DFT results

Compound; Space group; Method; Absorptive part of the interband relative permittivity at 0.5 eV; Absorptive part of the interband relative permittivity at 0.75 eV; Absorptive part of the interband relative permittivity at 1 eV; Absorptive part of the interband relative permittivity at 1.25 eV; Absorptive part of the interband relative permittivity at 1.5 eV; Absorptive part of the interband relative permittivity at 2 eV
Al₁₈Mo₂Mg₃; Fd-3m; DFT-r2SCAN; 109; 70; 52; 58; 51; 38